rock-salt neodymium monosulfide, +2% biaxial strain in the (001) plane by PET-OMat-S (machine-learned potential) → energy relative to the unstrained cell 12.17 meV/atom, mean in-plane stress, positive in tension 3.875 GPa
chalcostibite-type copper antimony diselenide, -1% biaxial strain in the (010) plane by PW91 → energy relative to the unstrained cell 1.158 meV/atom, mean in-plane stress, positive in tension -0.762 GPa
Si5Ge3 (P-43m), -2% biaxial strain in the (110) plane by DFT (PBEsol) → energy relative to the unstrained cell 10.37 meV/atom, mean in-plane stress, positive in tension -3.959 GPa
nickel disilicide (NiSi2) (Fm-3m), +3% biaxial strain in the (111) plane by vdW-DF-C09 (remark: doubtful) → energy relative to the unstrained cell 17.95 meV/atom
Fe4Co3Pd (Im-3m), +3% uniaxial strain along [111], other dimensions held by EAM (force field) → energy relative to the unstrained cell 10.11 meV/atom, uniaxial stress, positive in tension 8.625 GPa
SrFeCO2 (P4/mmm), +0.75% uniaxial strain along [001] by CHGNet 0.3.0 (machine-learned potential) → energy relative to the unstrained cell 0.523 meV/atom, uniaxial stress, positive in tension 1.720 GPa
In3GaTe2Se2 (F222), +1.5% biaxial strain in the (100) plane by DFT (PBE) → energy relative to the unstrained cell 1.230 meV/atom, mean in-plane stress, positive in tension 0.579 GPa
W4MoN5 (P-6m2), -0.8% biaxial strain in the (0001) plane by PET-MAD-S 1.6 (machine-learned potential) → energy relative to the unstrained cell 2.316 meV/atom, mean in-plane stress, positive in tension -4.707 GPa
GeSb2Se2Te2, sheet, +2% uniaxial strain in its plane, at right angles to a shortest lattice vector by DFT (LDA) → energy relative to the unstrained cell 2.273 meV/atom, uniaxial stress, positive in tension 1.784 N/m
RuAl2 (I4/mmm), -0.5% biaxial strain in the (001) plane by optB88-vdW → energy relative to the unstrained cell 0.657 meV/atom, mean in-plane stress, positive in tension -1.496 GPa
Ag2In4Sn (I4mm), +2.4% biaxial strain in the (100) plane, other dimensions held by SevenNet-0 (machine-learned potential) → energy relative to the unstrained cell 6.917 meV/atom, mean in-plane stress, positive in tension 1.787 GPa
rock-salt SnSb (Fm-3m), +2% uniaxial strain along [111] by DFT (PBE) → energy relative to the unstrained cell 1.056 meV/atom
Mg2SSe (R-3m), +2.4% biaxial strain in the (11-20) plane by PET-OMat-S (machine-learned potential) → energy relative to the unstrained cell 9.164 meV/atom, mean in-plane stress, positive in tension 3.101 GPa
TiWAl6 (C2/m), +1.5% uniaxial strain along [010] by EAM (force field) (remark: doubtful: it relaxed to a cell whose proportions differ from the given one's by over 8%) → energy relative to the unstrained cell 0.535 meV/atom, uniaxial stress, positive in tension 0.645 GPa
Pb2TiSnO6 (P4mm), -2.4% uniaxial strain along [001] by MACE-MPA-0 (machine-learned potential) → energy relative to the unstrained cell 1.390 meV/atom, uniaxial stress, positive in tension -1.549 GPa
BiRuO3 (R3c), +1% biaxial strain in the (11-20) plane by MACE-MPA-0 (machine-learned potential) → energy relative to the unstrained cell 0.868 meV/atom, mean in-plane stress, positive in tension 1.055 GPa
CaMnTe2 (C2/m), -2.25% uniaxial strain along [010] by SevenNet-l3i5 (machine-learned potential) → energy relative to the unstrained cell 2.406 meV/atom, uniaxial stress, positive in tension -1.197 GPa
Pb2SSe (Pmm2), +0.5% uniaxial strain along [010] by WC (remark: doubtful) → energy relative to the unstrained cell 0.304 meV/atom, uniaxial stress, positive in tension 0.694 GPa
Cu2InAlO4 (R-3m), +2% uniaxial strain along [0001] by MACE-MPA-0 (machine-learned potential) → energy relative to the unstrained cell 4.739 meV/atom, uniaxial stress, positive in tension 6.155 GPa
Nb3Sn (Pm-3m), +2.4% shear strain between [001] and [110] by PET-MAD-S 1.6 (machine-learned potential) → energy relative to the unstrained cell 2.249 meV/atom, shear stress 1.667 GPa
BaSr2Ti3O9 (P4/mmm), +0.8% biaxial strain in the (001) plane by rigid-ion Morse (force field) → energy relative to the unstrained cell 1.167 meV/atom, mean in-plane stress, positive in tension 1.870 GPa
Sr2CuO2I2 (I4/mmm), -1.6% uniaxial strain along [110] by PBE+D3(BJ) → energy relative to the unstrained cell 2.076 meV/atom, uniaxial stress, positive in tension -1.787 GPa
CoNiO2 (R-3m), +1.2% biaxial strain in the (11-20) plane by SevenNet-l3i5 (machine-learned potential) (remark: doubtful: it relaxed to a cell whose proportions differ from the given one's by over 8%) → energy relative to the unstrained cell 1.937 meV/atom, mean in-plane stress, positive in tension 2.612 GPa
Fe6CoPd (Amm2), +0.75% shear strain between [100] and [010] by MACE-MPA-0 (machine-learned potential) → energy relative to the unstrained cell 0.264 meV/atom, shear stress 0.913 GPa